crystal & space group & case & functional & remark & result & expt. \\
\hline
Nb2CN & R-3m & +1.6% uniaxial strain along [0001], other dimensions held & DFT-PBE & without LO-TO splitting & highest optical phonon frequency at Γ 662 1/cm & - \\
ordered Zr$_{0.5}$Hf$_{0.5}$N & P$\bar{6}$m2, #187 & - & PW91 & - & atomic volume 12 Å³/atom & - \\
rock-salt TiN & Fm$\bar{3}$m, #225 & - & DFT-r2SCAN & - & near-Fermi-level density of states (DOS, window half-width ≈ 0.2 eV) 0.414 states/eV per atom; Fermi velocity averaged over the Fermi surface 7.202 10⁵ m/s; polycrystalline shear modulus in the Voigt-Reuss-Hill approximation 204.3 GPa; isotropic Young's modulus in the Voigt–Reuss–Hill (VRH) scheme 499.6 GPa; elastic stiffness constant C$_{11}$ 626.9 GPa; elastic stiffness constant C$_{12}$ 137.0 GPa & shear modulus = 173 GPa (Brillouin scattering), Young's modulus = 350 GPa, C11 = 625 GPa (cubic), C12 = 165 GPa (cubic) \\
tantalum niobium carbide TaNb$_2$C$_3$ & P$\bar{3}$m1, #164 & +0.8% isotropic strain within the (0001) plane & DFT-PBE & - & atomic volume 11 Å³/atom & - \\
PdSe2 & Pa-3 & -2% uniaxial strain along [111] & PW91 & - & near-Fermi-level density of states (DOS, window half-width ≈ 0.4 eV) 0.564 states/eV per atom & - \\
zirconium titanium indium nitride ZrTiInN & P$\bar{6}$m2, #187 & - & DFT-PBE & - & atomic volume 16 Å³/atom & - \\
manganese magnesium sulfide MnMg$_4$S$_5$ & P3m1, #156 & - & DFT-PBE & - & calculated band gap E$_g$ 0.7 eV & - \\
intermetallic Co$_3$NiCu$_3$Hg & P$\bar{6}$m2, #187 & - & DFT-PBEsol & - & atomic volume 12 Å³/atom & - \\
intermetallic FePt$_3$ & P4/mmm, #123 & -1.6% uniaxial deformation along [001] & DFT-PBEsol & - & magnetization M 0.0 μB/atom & unstrained FePt3 (disordered, Fm-3m): saturation moment per atom = 1 μB (disordered by plastic deformation, 24.9 at.% Fe) \\
Mg$_2$PBr & R3m, #160 & - & PBE+D3 & - & bulk modulus B$_0$ 30 GPa & - \\
Ba$_2$SbF & P4/mmm, #123 & - & RPBE & - & elastic-constant Debye temperature T$_D$ 208.8 K & - \\
Pd$_4$GePb & P$\bar{6}$m2, #187 & - & SevenNet-l3i5 (machine-learned potential) & - & bulk modulus B$_0$ 135 GPa & - \\
Al8Te3Se3S2 & P3m1 & - & PBE+D3(BJ) & - & hole effective mass (harmonic mean over directions) 0.322 m_0 & - \\
Cd$_6$S$_2$Se$_3$Te & P31m, #157 & ε = +2.4% along [0001], all other strain components zero & HSE06@PBE & - & calculated lowest direct band-gap energy E$_{dir}$ 1.532 eV & - \\
MoReSe4 & P-6m2 & - & SevenNet-l3i5 (machine-learned potential) & doubtful: it includes the strain energy of another functional's geometry & enthalpy of formation -0.4 eV per atom & - \\
ordered Si$_{0.5}$Ge$_{0.375}$Sn$_{0.125}$ & Pm, #6 & -2% isotropic strain within the (001) plane & PET-OMat-S (machine-learned potential) & - & E(ε) − E(0) 9.016 meV atom⁻¹; mean biaxial stress (tension positive) -3.159 GPa & - \\
C & Fd-3m & - & r2SCAN+D3(BJ) & - & static dielectric constant ε$_0$ 6 & static permittivity = 5.7 (cubic) \\
ScPbPCl$_2$ & P$\bar{6}$m2, #187 & - & rVV10 & - & lowest optical phonon frequency at Γ (imaginary shown as negative) -88.57 1/cm & - \\
SiO2 & P6222 & - & GW (G0W0@PBE) & - & calculated band gap E$_g$ 8.7 eV & SiO2 (phase not stated): band gap = 8.6 eV \\
Heusler MnFe2Al & Fm-3m & on the lattice of VFe2Al & DFT-PBE & - & magnetization M 0.5 μB/atom & unstrained MnFe2Al (L2_1, Fm-3m): saturation moment per atom = 0.395 μB \\
layered rock-salt NaInO$_2$ & - & fixed CuInO$_2$ cell & GW (G0W0@PBE) & - & calculated lowest direct band-gap energy E$_{dir}$ 2.394 eV & unstrained NaInO2 (R-3m): band gap = 3.9 eV (powder) \\
TaNbSiGe & Pmm2 & at 1.5 GPa & DFT-PBEsol & - & atomic volume 16 Å³/atom & - \\
NbTi & Pm-3m & - & DFT-PBEsol & - & atomic volume 17 Å³/atom & - \\
ordered Al$_{0.5}$Ga$_{0.5}$VSe$_4$ & C2, #5 & - & PBE0+D3(BJ)-ATM & - & calculated band gap E$_g$ 1.6 eV & - \\